Computed values

| Crystal | Space group | System | Theory | Remark | Result |
|---|---|---|---|---|---|
| Ir₂La₂P₃Pt₂ | I4̄m2, #119 | (100)-oriented surface, 4.1 Å slab | PBEsol | - | surface energy per unit area 1.61 J/m^2 |
| Mg₂O₃Zn | Cmc2₁, #36 | (110)-oriented surface, 9.8 Å slab | HSEsol | - | calculated smallest direct gap 4.101 eV |
| GaO₈RuSr₄ | Cmmm, #65 | neutral Sr-site vacancy (site 2 of 2), vs. pure elements, 28 atoms/cell | SevenNet-0 (machine-learned potential) | not the ground state | energy of formation 6.49 eV |
| Al₃MoNb₁₂ | Pmmm, #47 | neutral Nb-site vacancy (site 5 of 5), 32-atom supercell | HISS | - | D(E) averaged from about 0.4 eV below to about 0.4 eV above EF 0.705 states/eV per atom |
| Bi₂Hf₃Pd₃Sb | P6̄, #174 | - | PBEsol | - | D(E) averaged from about 0.4 eV below to about 0.4 eV above EF 0.613 states/eV per atom |
| BiIn | Pmmn, #59 | (010)-oriented surface, 14.1 Å slab | vdW-DF-cx | - | calculated band-gap energy 0.00 eV |
| Ba₃Ca₄ | I4/mmm, #139 | - | PBEsol | - | E_form 0.02 eV per atom |
| CsAgBr2 | - | (100) film, about 10 Å thick | HSE06 | - | calculated smallest direct gap 3.683 eV |
| Au₃InPd | Cmcm, #63 | (110)-oriented surface, 8.0 Å slab | MACE-MPA-0 (machine-learned potential) | - | surface energy per unit area 0.96 J/m^2 |
| TaMoS4 | Pmma | sheet, 2 layers | r2SCAN+D3(BJ) | - | D(E) averaged from about 0.2 eV below to about 0.2 eV above EF 0.409 states/eV per atom |
| Cs2AgFeCl6 | Fm-3m | neutral Cl vacancy, 40-atom cell | ωB97X | not the ground state | calculated highest occupied to lowest unoccupied eigenvalue gap 5.368 eV; total magnetic moment per cell 19 μ_B; highest spin magnetic moment among all atomic sites 4.057 μ_B |
| IrLa₂MgO₆ | P2₁/c, #14 | (010)-oriented surface, 11.2 Å slab | r²SCAN | - | magnetic moment per atom 0.10 μ_B/atom |
| AuBaSb | P6₃/mmc, #194 | Rb replacing Ba, 1-in-8 replacement | r²SCAN | - | a 4.758 angstrom; lattice constant c 9.632 angstrom; ⟨dNN⟩ (dopant site, 12-fold coordination) 3.679 angstrom; relative variation of the volume per atom 0.453 % |
| BiCo₃La₃ | P6₃/m, #176 | (0001)-oriented surface, 10.6 Å slab | HSE06 | - | D(E) averaged from about 0.2 eV below to about 0.2 eV above EF 0.276 states/eV per atom; DOS spin polarization near EF -54.45 %; highest spin magnetic moment among all atomic sites 1.938 μ_B |
| GaLa₂NiO₆ | C2/m, #12 | neutral Ga-site vacancy, 40-atom supercell | PBEsol | - | mean outward displacement of first-shell atoms from the defect site 0.097 angstrom; greatest distance moved by any host atom 0.268 angstrom |
| MnB | Cmcm | (001) surface, 13.2 Å film | LDA | doubtful: it includes the strain energy of another functional's geometry | surface energy per unit area 3.75 J/m^2 |
| MnTaTi₄ | C2/m, #12 | - | r²SCAN | - | V/N 15.9 A^3/atom |
| Hf₃Se₈Ta | P3̄m1, #164 | neutral Se-site vacancy (site 3 of 4), vs. pure elements, 36 atoms/cell | MACE-MPA-0 (machine-learned potential) | doubtful: it includes the strain energy of another functional's geometry | energy of formation 2.77 eV |
| Al₂Y₃Zn₉ | C2/m, #12 | neutral Y-on-Al antisite defect, vs. pure elements, 28 atoms/cell | HSE06 | doubtful: it includes the strain energy of another functional's geometry | energy of formation 1.53 eV |
| Au₂Br₄K₅Rb | C2, #5 | - | PBEsol | doubtful | hole conductivity effective mass (directional harmonic mean) 2.632 m0 |
| Y4Hf3 | I4/mmm | - | r²SCAN | - | a 3.284 angstrom; lattice constant c 36.13 angstrom; D_calc 7.593 g/cm³; mean nearest-neighbor separation 3.228 angstrom; mean Y–neighbor distance (12 nearest neighbors) 3.504 angstrom |
| Co₆GaGeSc₈ | I4/mmm, #139 | - | PBEsol | - | D(E) averaged from about 0.4 eV below to about 0.4 eV above EF 0.557 states/eV per atom; DOS spin polarization near EF 9.32 %; highest spin magnetic moment among all atomic sites 0.470 μ_B; excess enthalpy over a mechanical mixture of P4/mmm Sc₄Co₃Ga and P4/mmm Sc₄Co₃Ge -4.212 meV/atom |
| Al₂GaHf₃PdRh₂ | Amm2, #38 | - | HSE06 | - | calculated band-gap energy 0.00 eV |
| HfO₈RuW₂ | Cmm2, #35 | N replacing O (site 1 of 4), 1-in-16 replacement | PBEsol+DMFT | - | maximum PM-phase persistent d-shell moment 0.040 μ_B; largest unscreened (instantaneous) d-shell local moment 1.313 μ_B |